Computed values

Q: What does LDA give for trigonal ordered Mg0.25Zn0.75O [P3m1, #156] (+2% biaxial strain in the (0001) plane)?
A: The hole effective mass mh* harmonically averaged over directions is 0.598 m_e, the energy difference ΔE with respect to the unstrained lattice is 5.947 meV per atom and the avg. in-plane stress (+ = tension) is 4.109 GPa.

Q: What does HSE06@PBE give for alpha-germanium monotelluride?
A: The theoretical VBM–CBM gap is 0.65 eV.
Experiment gives it an optical gap of 0.8 eV (crystalline, approximate absorption edge, probably Burstein-shifted above the true gap).

Task: estimate the PBE result for 4H-carborundum (+2% uniaxial strain along [0001]).
Answer: hole effective mass mh* harmonically averaged over directions 0.683 m_e, energy difference ΔE with respect to the unstrained lattice 6.648 meV per atom and uniaxial stress (tension positive) 10.03 GPa
As measured, unstrained SiC (4H, P63mc) has a hole mass of 1 m_e (300 K).

Task: estimate the PBE result for tetragonal ordered Sc0.5Al0.5N [P4/mmm, #123] (+0.8% biaxial strain in the (110) plane).
Answer: energy difference ΔE with respect to the unstrained lattice 1.566 meV per atom and avg. in-plane stress (+ = tension) 3.218 GPa

Task: estimate the PBE result for W7Mo [C2/m] (+1.5% biaxial strain in the (001) plane).
Answer: lattice parameter a 5.594 angstrom, unit-cell parameter b 18.29 angstrom, unit-cell parameter c 2.731 angstrom, ρ 17.49 g/cm3, average nearest-neighbor distance 2.731 angstrom and shortest bond length from Mo to its first coordination sphere 2.731 angstrom

Q: What does PET-OMat-S (machine-learned potential) give for In5AlAs6 [Immm]?
A: The mean atomic volume is 24.5 Å³ per atom.

Q: What does RPBE give for a free-standing 2D crystal of TaNBr (remark: doubtful)?
A: The work function is 4.73 eV.

Task: estimate the PBE result for orthorhombic FeAg [Cmmm, #65].
Answer: theoretical VBM–CBM gap 0.00 eV